Calculated properties

| crystal | space group | theory | remark | mixing enthalpy with respect to R-3 CoTiO3 and R-3 NiTiO3 [meV per atom] |
|---|---|---|---|---|
| CoNiTi2O6 | R3, #146 | r²SCAN | not the ground state; doubtful: it includes the strain energy of another functional's geometry | -0.219 |